Within DFT (r2SCAN), Zn3MoO5 (P1) is found to have an enthalpy of formation of -1.73 eV atom⁻¹.